DFT results

formula & symmetry & functional & result \\
\hline
C$_{13}$H$_{13}$FO$_{4}$ & P2$_{1}$ & r2SCAN + SOC & hole-band spin splitting 0.00 meV; conduction-band spin splitting Δ$_{c}$ 0.00 meV \\
CsEuBr$_{3}$ & Pnma & r2SCAN+rVV10 & m$_{e}$*[100] 0.35 m0; effective mass of electrons along the crystallographic b axis 0.37 m0; m$_{e}$* along c 0.39 m0 \\
Co$_{8}$FeS$_{8}$ & Fm$\bar{3}$m & DFT (r2SCAN) & CIELAB lightness 84; a* value -3; CIELAB b* -1; C*$_{ab}$ 3 \\
Mo$_{3}$SCl$_{7}$ & Cm & r2SCAN+U+rVV10 shifted to the HSE06 gap & direct-transition absorption onset at α = 1 × 10⁴ cm⁻¹ 2.99 eV; calculated absorption edge offset above E$_{g}$ 0.10 eV; direct-transition absorption onset at α = 10 × 10⁴ cm⁻¹ 3.63 eV; direct optical absorption coefficient α at λ = 589 nm 0.00 per μm; theoretical maximum power conversion efficiency of a 0.5 μm thick solar cell from direct absorption 4.5 % \\
Am$_{2}$Zr$_{2}$O$_{7}$ & Fd$\bar{3}$m & hybrid DFT (HSE06) & calculated band gap 2.95 eV \\
Sr$_{3}$IrO$_{6}$ & P2$_{1}$/c & DFT (r2SCAN) & Θ$_{CW}$ -149 K \\
K$_{5}$NaBr$_{6}$ & C2/m & r2SCAN+rVV10 & splitting of the top two valence bands 0.00 eV \\
Na$_{4}$BiInO$_{6}$ & C2 & r2SCAN shifted to the HSE06 gap & direct-transition absorption onset at α = 1 × 10⁴ cm⁻¹ 3.35 eV; calculated absorption edge offset above E$_{g}$ 0.33 eV; direct-transition absorption onset at α = 10 × 10⁴ cm⁻¹ 3.73 eV; direct optical absorption coefficient α at λ = 589 nm 0.00 per μm; theoretical maximum power conversion efficiency of a 0.5 μm thick solar cell from direct absorption 2.1 % \\